monoclinic lanthanum orthovanadate, conduction electrons by HSE06 with spin–orbit coupling → thermopower at 600 K for a doping level of 1e+18 cm⁻³ -805 μV/K, thermopower at 600 K for a doping level of 1e+19 cm⁻³ -607 μV/K, thermopower at 600 K for a doping level of 1e+20 cm⁻³ -408 μV/K, thermopower at 600 K for a doping level of 1e+21 cm⁻³ -209 μV/K
orthorhombic LaTa3O9 (Pnma), holes by r²SCAN with spin–orbit coupling → thermopower at 600 K for a doping level of 1e+18 cm⁻³ 716 μV/K, thermopower at 600 K for a doping level of 1e+19 cm⁻³ 518 μV/K, thermopower at 600 K for a doping level of 1e+20 cm⁻³ 324 μV/K, thermopower at 600 K for a doping level of 1e+21 cm⁻³ 148 μV/K